DFT results

Formula; Symmetry; Functional; Computed direct band gap [eV]; Bandgap calculated with spin–orbit coupling (SOC) [eV]
C34H20CaO8; P-1; HSE06; 3.46; 3.35
SrAg2F8; I-4; HSE06; 3.82; 3.77